DFT results

Formula  Case  Functional  ¹⁴N nuclear quadrupole coupling constant [MHz]  Atomic spin population (Voronoi partitioning) [electrons]
β-N4Si3  N self-interstitial, charge +2, spin 1/2, about Cs symmetry, nucleus: N with 3 Si at 1.67 to 1.74 Å, 2.57 Å from the atom with the most spin  r2SCAN on HSE06 geometries  -1.56  0.081